{"compound": "SrNbO3", "space_group": "R-3c", "method": "r2SCAN", "plasma frequency [eV]": 4.69, "Fermi velocity vF (rms) [×10⁵ m/s]": 6.62, "ρ0λ product [×10⁻¹⁶ Ω m²]": 14.7, "ωp,min [eV]": 4.68, "ωp,max [eV]": 4.72, "product of resistivity and electron mean free path along the most favourable axis [×10⁻¹⁶ Ω m²]": 14.5}
{"compound": "Ca2Pd3PtAl4", "space_group": "P-4m2, #115", "method": "r2SCAN", "plasma frequency [eV]": 4.94, "Fermi velocity vF (rms) [×10⁵ m/s]": 6.20, "ρ0λ product [×10⁻¹⁶ Ω m²]": 13.4, "ωp,min [eV]": 4.04, "ωp,max [eV]": 5.34, "product of resistivity and electron mean free path along the most favourable axis [×10⁻¹⁶ Ω m²]": 11.2}
{"compound": "SrPdPtGa2", "space_group": "P4/nmm, #129", "method": "r2SCAN", "plasma frequency [eV]": 4.74, "Fermi velocity vF (rms) [×10⁵ m/s]": 6.13, "ρ0λ product [×10⁻¹⁶ Ω m²]": 14.1, "ωp,min [eV]": 3.21, "ωp,max [eV]": 5.34, "product of resistivity and electron mean free path along the most favourable axis [×10⁻¹⁶ Ω m²]": 10.9}
{"compound": "BaPd3AsP", "space_group": "Cmcm, #63", "method": "r2SCAN", "plasma frequency [eV]": 2.99, "Fermi velocity vF (rms) [×10⁵ m/s]": 4.14, "ρ0λ product [×10⁻¹⁶ Ω m²]": 25.0, "ωp,min [eV]": 2.09, "ωp,max [eV]": 3.49, "product of resistivity and electron mean free path along the most favourable axis [×10⁻¹⁶ Ω m²]": 17.8}
{"compound": "VNi4Pd2", "space_group": "P1", "method": "r2SCAN", "plasma frequency [eV]": 2.12, "Fermi velocity vF (rms) [×10⁵ m/s]": 1.45, "ρ0λ product [×10⁻¹⁶ Ω m²]": 18.7, "ωp,min [eV]": 1.81, "ωp,max [eV]": 2.52, "product of resistivity and electron mean free path along the most favourable axis [×10⁻¹⁶ Ω m²]": 15.0}
{"compound": "SrAg3Se3", "space_group": "R-3, #148", "method": "r2SCAN+rVV10", "plasma frequency [eV]": 2.17, "Fermi velocity vF (rms) [×10⁵ m/s]": 2.62, "ρ0λ product [×10⁻¹⁶ Ω m²]": 30.3, "ωp,min [eV]": 2.03, "ωp,max [eV]": 2.24, "product of resistivity and electron mean free path along the most favourable axis [×10⁻¹⁶ Ω m²]": 28.8}
{"compound": "LaRhZn", "space_group": "Pnma, #62", "method": "r2SCAN", "plasma frequency [eV]": 3.66, "Fermi velocity vF (rms) [×10⁵ m/s]": 4.72, "ρ0λ product [×10⁻¹⁶ Ω m²]": 18.4, "ωp,min [eV]": 3.05, "ωp,max [eV]": 4.20, "product of resistivity and electron mean free path along the most favourable axis [×10⁻¹⁶ Ω m²]": 13.5}
{"compound": "Zr2NiAs2", "space_group": "P63/mmc, #194", "method": "r2SCAN", "plasma frequency [eV]": 2.33, "Fermi velocity vF (rms) [×10⁵ m/s]": 4.81, "ρ0λ product [×10⁻¹⁶ Ω m²]": 45.9, "ωp,min [eV]": 2.31, "ωp,max [eV]": 2.36, "product of resistivity and electron mean free path along the most favourable axis [×10⁻¹⁶ Ω m²]": 45.2}
{"compound": "LaMg11Ag", "space_group": "C2/m", "method": "r2SCAN", "plasma frequency [eV]": 3.90, "Fermi velocity vF (rms) [×10⁵ m/s]": 5.83, "ρ0λ product [×10⁻¹⁶ Ω m²]": 20.6, "ωp,min [eV]": 3.20, "ωp,max [eV]": 4.91, "product of resistivity and electron mean free path along the most favourable axis [×10⁻¹⁶ Ω m²]": 13.8}
{"compound": "Ba2Au4AlSn3", "space_group": "P-4m2", "method": "r2SCAN", "plasma frequency [eV]": 4.77, "Fermi velocity vF (rms) [×10⁵ m/s]": 7.37, "ρ0λ product [×10⁻¹⁶ Ω m²]": 16.2, "ωp,min [eV]": 3.83, "ωp,max [eV]": 5.18, "product of resistivity and electron mean free path along the most favourable axis [×10⁻¹⁶ Ω m²]": 13.7}
{"compound": "La2MgAu3Ga4", "space_group": "P-4m2, #115", "method": "r2SCAN", "plasma frequency [eV]": 4.76, "Fermi velocity vF (rms) [×10⁵ m/s]": 6.48, "ρ0λ product [×10⁻¹⁶ Ω m²]": 14.7, "ωp,min [eV]": 3.99, "ωp,max [eV]": 5.11, "product of resistivity and electron mean free path along the most favourable axis [×10⁻¹⁶ Ω m²]": 12.9}
{"compound": "TiNb3Al2C2", "space_group": "P3m1, #156", "method": "r2SCAN", "plasma frequency [eV]": 3.53, "Fermi velocity vF (rms) [×10⁵ m/s]": 4.17, "ρ0λ product [×10⁻¹⁶ Ω m²]": 19.0, "ωp,min [eV]": 1.86, "ωp,max [eV]": 4.11, "product of resistivity and electron mean free path along the most favourable axis [×10⁻¹⁶ Ω m²]": 14.6}
{"compound": "Sr2Rh4SbAs3", "space_group": "P-4m2, #115", "method": "r2SCAN", "plasma frequency [eV]": 3.91, "Fermi velocity vF (rms) [×10⁵ m/s]": 4.71, "ρ0λ product [×10⁻¹⁶ Ω m²]": 16.0, "ωp,min [eV]": 2.35, "ωp,max [eV]": 4.49, "product of resistivity and electron mean free path along the most favourable axis [×10⁻¹⁶ Ω m²]": 12.0}
{"compound": "La4CoSnSb", "space_group": "Cmcm, #63", "method": "r2SCAN", "plasma frequency [eV]": 2.24, "Fermi velocity vF (rms) [×10⁵ m/s]": 3.50, "ρ0λ product [×10⁻¹⁶ Ω m²]": 37.2, "ωp,min [eV]": 1.55, "ωp,max [eV]": 2.55, "product of resistivity and electron mean free path along the most favourable axis [×10⁻¹⁶ Ω m²]": 29.1}
{"compound": "CuMnSnS4", "space_group": "Imma, #74", "method": "r2SCAN", "plasma frequency [eV]": 1.81, "Fermi velocity vF (rms) [×10⁵ m/s]": 2.92, "ρ0λ product [×10⁻¹⁶ Ω m²]": 46.4, "ωp,min [eV]": 1.54, "ωp,max [eV]": 2.02, "product of resistivity and electron mean free path along the most favourable axis [×10⁻¹⁶ Ω m²]": 37.7}
{"compound": "Ti2Ni2Cu2InAl", "space_group": "P-4m2", "method": "r2SCAN", "plasma frequency [eV]": 3.10, "Fermi velocity vF (rms) [×10⁵ m/s]": 3.23, "ρ0λ product [×10⁻¹⁶ Ω m²]": 17.6, "ωp,min [eV]": 2.97, "ωp,max [eV]": 3.16, "product of resistivity and electron mean free path along the most favourable axis [×10⁻¹⁶ Ω m²]": 17.2}